First-principles data

Crystal; Case; Functional; Remark; Mean formation energy per adsorbate (9.9 per nm², against CH4(g), H2O(g) and H2(g)) [eV]; Mean formation energy per adsorbate (11.0 per nm², against CH4(g), H2O(g) and H2(g)) [eV]
CH3O-covered Al/Co-terminated CoAl(110); surface cell area 0.91 nm²; rev-vdW-DF2; "not checked against measurements; the surface itself rearranges"; 0.39; 0.54